When a C atom (in a molecule with no bond to the surface; bonded to 3 H and C; one of 3 alike) of intact adsorbed tBuCOOH on amorphous SiO2 with 4.1 OH per nm² (coverage 0.69 per nm²) is calculated with PBEsol ΔSCF on r²SCAN+rVV10 geometries (remark: its lab check passed, but had no case like this; one small patch, and a learned potential made the glass; the surface is metastable, as it has a lower form), the core-level C 1s binding energy (from the vacuum level of the adsorbate-free surface, calibrated to one measured line) is 290.08 eV.